With r2SCAN+rVV10, we obtain for Rb3GeS3 (space group C2/m) an elastic constant (C46) of -2.3 GPa. Calculations on Cu<sub>2</sub>GaF<sub>6</sub> (space group Pnnm, #58) with r2SCAN + spin-orbit coupling yield an orbital moments (spins along c, Cu) of 0.035 μB and an orbital moments (spins along a, Cu) of 0.055 μB.